| formula | space group | system | method | result |
|---|---|---|---|---|
| tetragonal LaOCl | P4/nmm | (100) surface, 8.3 Å film | WC | electron affinity 1.53 eV |
| Hf2Au | - | (001) film, about 12 Å thick, with Mn for the outermost Hf | DFT (PBEsol) | density of states within about 0.2 eV of the Fermi level 0.734 states/eV per atom; spin polarisation near the Fermi level -34.52 %; largest spin moment on one atom 4.095 μB |
| Sc2InAlO6 | R3 | substitutional Er on the Sc site (site 2 of 2), 1 in 8 | HSEsol | calculated gap between filled and empty levels 5.335 eV; net spin moment of the cell 3 μB; largest spin moment on one atom 2.958 μB |
| HfZrN2O | Cm | - | MACE-MPA-0+D3(BJ) (machine-learned potential) | formation energy -2.27 eV per atom |